Computed values

amorphous InGaZnO4 of low density (5.24 g/cm³), O atom (neighbours Zn at 1.97 Å (which has 4 O), Zn at 1.99 Å (4 O), In at 2.15 Å (4 O), In at 2.20 Å (6 O); 2.56 Å from the defect) at an O vacancy holding one H (charge +1; as H on metal; the missing O was bonded to 2 In and 1 Zn; nearest metals In at 2.0 Å, In at 2.1 Å, Zn at 2.2 Å, Zn at 3.1 Å and Ga at 3.2 Å) by LAK on r²SCAN geometries (remark: such values missed their lab check; a learned potential made the glass) → ¹⁷O QCC (C_Q) 1.87 MHz, electric field gradient asymmetry parameter 0.81